According to r2SCAN+rVV10, Cs2PdI2Br4 (I4/mmm, tetragonal) has a Cs 5p orbital occupancy per atom of 6.0, a centre of gravity of the occupied Cs 5p states with respect to the top of the valence band of -7.28 eV, a Pd 4d orbital occupancy per atom of 8.8, a centre of gravity of the occupied Pd 4d states with respect to the top of the valence band of -2.58 eV, an I 5p orbital occupancy per atom of 5.1 and a centre of gravity of the occupied I 5p states with respect to the top of the valence band of -1.69 eV.
At the r2SCAN level, Cu6Zn3As4S12 (P1, triclinic) shows a Cu 3d orbital occupancy per atom of 9.7, a centre of gravity of the occupied Cu 3d states with respect to the top of the valence band of -2.11 eV, a Zn 3d orbital occupancy per atom of 10, a centre of gravity of the occupied Zn 3d states with respect to the top of the valence band of -7.63 eV, an As 4s orbital occupancy per atom of 1.8 and a centre of gravity of the occupied As 4s states with respect to the top of the valence band of -11.36 eV.